{"compound": "amorphous Al2O3 between Mo(110) electrodes with 6.2 more O per nm²", "system": "O vacancy (1.2 Å outside the electrode's outer plane; nearest its centre are Mo at 1.8 Å, Mo at 2.0 Å and Al at 2.2 Å) in a stack", "method": "PBEsol on r2SCAN geometries", "remark": "atoms' shifts narrowly missed their lab check; one small model of the interface; the stack has a lower, rebuilt form", "initial-state contribution to the defect-induced Mo 3d binding-energy shift of an atom 1.8 Å from the defect's center [eV]": -0.15, "initial-state contribution to the defect-induced Mo 3d binding-energy shift of an atom 2.0 Å from the defect's center [eV]": -0.17, "initial-state contribution to the defect-induced Al 2p binding-energy shift of an atom 2.2 Å from the defect's center [eV]": -0.03, "initial-state contribution to the defect-induced O 1s binding-energy shift of an atom 2.4 Å from the defect's center [eV]": 0.31, "initial-state contribution to the defect-induced Mo 3d binding-energy shift of an atom 2.5 Å from the defect's center [eV]": -0.34, "initial-state contribution to the defect-induced O 1s binding-energy shift of an atom 2.7 Å from the defect's center [eV]": 0.07}